First-principles data

With r2SCAN, we obtain for LaSnBi [Cmcm] a cell volume per atom of 31.6 Å^3/atom.